Simulation summary

## YRh2IrC [P4/mmm], 193Ir Mössbauer spectrum
r²SCAN results
quadrupole splitting (Ir): -1.87 mm/s
field gradient Vzz (Ir): -12.2 ×10²¹ V/m²
field gradient's asymmetry (Ir): 0.00

## YbPo [Fm-3m], holes
HSE06+SOC results
Seebeck coefficient at 600 K (doping 1e+20 per cm³): 106 μV/K
Seebeck coefficient at 600 K (doping 1e+21 per cm³): 23 μV/K